DFT results

α-cristobalite SiO2(101) surface with 4.9 single silanol groups per nm², band of the Si-O stretch of OH bonded to Hf and Si (one mode per cell) at the reacting site before the step O-HfBr3* + H → O-HfBr2* + HBr (earlier: HfBr4 binds at O-H and loses Br as HBr), cell area 1.6 nm² by r2SCAN+rVV10 (remark: not checked against measurements; less sure, as it couples to atoms that were held) → integrated IR absorption intensity per cell, polarised along the surface normal 39 km/mol